* La2Zn2Al3 (space group P21/m, no. 11): DFT (r2SCAN) lattice constant a 4.584 Å, lattice constant b 7.182 Å, lattice constant c 10.02 Å
* ZnGa2PoTe3 (space group Cm, no. 8): PET-MAD-S 1.6 (machine-learned potential) transverse speed of sound in a polycrystal 1.870 km/s, elastic Debye temperature 196.3 K
* Ru4Si3Ge (space group R3): DFT (r2SCAN) energy of mixing from RuSi and RuGe in the P213 structure 11.29 meV/atom
* Sc4N2Te3 (space group Pnma, no. 62), Y_Sc (9-fold site), 1 in 16: AM05 (remark: doubtful: it includes the strain energy of another functional's geometry) substitution energy -0.12 eV
* NbMo4SSe9, Nb_Mo (q = 0) (next to 6 Se) in a sheet, 30-atom cell: DFT (r2SCAN) density of states within about 0.4 eV of the Fermi level 0.450 states/eV per atom
* Ta2Ir2AlSb (space group I-42d, no. 122), (110) face, 8.6 Å film: DFT (LDA) work function 4.62 eV
* Cs2BaSn2Te4 (space group C2/m, no. 12), Sn_Te (q = 0) (7-fold site), 27-atom cell, from the pure elements: DFT-PBEsol defect formation energy 2.65 eV
* Mn3WO6 (space group R-3, no. 148), V_Mn (q = 0), 40-atom cell: hybrid DFT (HSE06) (remark: not the ground state; doubtful) calculated widest gap near the Fermi level 1.687 eV
* IrCu8 (space group I4/mmm), (100) surface, 7.6 Å film: optB86b-vdW density of states within about 0.2 eV of the Fermi level 0.476 states/eV per atom
* MgPd2As, (001) film, about 8 Å thick (on the ordered crystal's own axes), with In for the outermost Mg: HSE12s calculated band gap 0.00 eV
* La5YAg4 (space group P4/mmm, no. 123), (110) face, 10.6 Å film: DFT (r2SCAN) mean distance to the nearest neighbour 3.164 Å, distance between the film's outermost nuclei 8.367 Å, shortest distance between two atoms 3.097 Å
* Fe5O8 (space group C2/m, no. 12), (100) face, 4.8 Å film: DFT (r2SCAN) net moment 1.08 μB/atom
* rock-salt InP: LDA (VWN) (remark: doubtful) density of states within about 0.4 eV of the Fermi level 0.427 states/eV per atom
* Pd2Ni (space group Immm, no. 71): DFT (r2SCAN) net moment 0.53 μB/atom
* Cs2NbSeCl5 (space group I4mm, no. 107), (100) face, 3.6 Å film: PET-OMAD-S+D3(BJ) (machine-learned potential) surface energy 0.25 J/m2
* Mg3CdTa2Pd18 (space group I4mm, no. 107): DFT (r2SCAN) density of states within about 0.4 eV of the Fermi level 0.648 states/eV per atom, energy of mixing from Mg2TaPd9 and Cd2TaPd9 in the P4/mmm structure 0.910 meV/atom
* SiO2 (space group Ibam, no. 72), Cd_Si (site 2 of 2), 16.7% Cd: vdW-DF2 net spin moment of the cell 2 μB, largest spin moment on one atom 0.578 μB
* A15 Nb3Pt (space group Pm-3n, no. 223), vanadium substituting for Pt, 1 in 8: r2SCAN+rVV10 substitution energy 1.11 eV
* Ti2CF2 (space group P-3m1, no. 164), sheet, 1 layer: r2SCAN+D3(BJ) mean distance to the nearest neighbour 2.109 Å, height between the outermost atoms 4.748 Å, lattice constant a 3.029 Å
* MgBe2Zn2S5 (space group R3m, no. 160), (11-20) face, 3.7 Å film: DFT-PBEsol surface energy 0.37 J/m2
* Li8Pb3 (space group C2/m, no. 12), (110) face, 8.1 Å film: DFT-PBEsol surface energy 0.85 J/m2
* MgScPt4Si2 (space group Amm2, no. 38), V_Si (q = 0) (6-fold site), 24-atom cell, from the pure elements: DFT (r2SCAN) defect formation energy 2.32 eV
* Cs3FeBr5 (space group I4/mcm, no. 140): B1WC (remark: doubtful) calculated widest gap near the Fermi level 2.655 eV
* Cr2Se3 (space group P-31c, no. 163), Zn_Cr (site 2 of 3), 1 in 16: PBEsol+DMFT largest lasting moment of a d shell in the paramagnet 3.118 μB, largest instantaneous moment of a d shell 3.361 μB